Computed values

LDA predicts that ZrTa$_2$C$_3$ (Immm) has a volume of 11.3 Å³ per atom.